Computed values

CrMnP2S6 (C2), +1.5% biaxial strain in the (001) plane by r2SCAN => maximum site-projected spin moment 4.150 μ_B
NiPtAg$_{6}$Cu$_{8}$ (Pm), (010) plane strained biaxially by -2.4% by PBEsol => near-Fermi-level density of states (DOS, window half-width ≈ 0.4 eV) 0.386 states/eV per atom, average of the two in-plane principal stresses (tension taken as positive) -5.219 GPa
VWSi$_{4}$ (C2/m) by PET-MAD-S 1.6 (machine-learned potential) => heat of formation -0.37 eV atom⁻¹
NbW$_{2}$C$_{2}$N (P3m1), (0001) plane strained biaxially by +1% by LDA => out-of-plane strain ε$_{⊥}$ for the (0001) orientation -0.379 %